First-principles data

[r2SCAN+SOC] GeMg₂Se₄ (space group #121): formation energy from the elements = -1.0 eV per atom